Calculated properties

With optB88-vdW, we obtain for copper gallium oxide [P4mm, No. 99] a DOS within ~0.2 eV of EF of 0.344 states/eV per atom and an average vF of 5.296 10⁵ m/s.

With LDA, we obtain for a two-dimensional crystal of MoWTe4 a theoretical band gap of 1.18 eV.

Calculations on zinc tin nitride [Cm, No. 8] with r²SCAN+rVV10 (remark: doubtful: it includes the strain energy of another functional's geometry) yield an energy relative to the Pna21 ordering of 121.4 meV atom⁻¹.

With GGA-PBE, we obtain for a two-dimensional crystal of W2Se3S (remark: doubtful) an EA of 3.69 eV.

Calculations on TiMoN2 [P-3m1, No. 164] (lattice parameters set to ZrMoN2 values) with LDA (remark: doubtful) yield a DOS within ~0.2 eV of EF of 0.312 states/eV per atom.

With GGA-PBEsol, we obtain for NbMo [Pm-3m, No. 221] an elastic tensor component C44 of 66.97 GPa, a Poisson's ratio (Voigt–Reuss–Hill average) of 0.332, an aggregate compressional wave velocity VP of 6.041 km s⁻¹, a transverse elastic wave velocity in the polycrystal of 3.030 km s⁻¹, a θD^el of 399.4 K and an isotropically averaged Drude plasma energy of 8.218 eV. Experimentally, Nb0.5Mo0.5 (alloy, bcc, Im-3m) has a Debye temperature of 380 K (calorimetric).

With vdW-DF-C09, we obtain for Pb2MgSe2Te [P-3m1] a theoretical band gap of 0.51 eV.

Calculations on Co3NiSi8 [C2/m, No. 12] ((001)-plane biaxial strain: +0.5%) with MACE-MPA-0 (machine-learned potential) yield a volume per atom of 13.1 Å³/atom.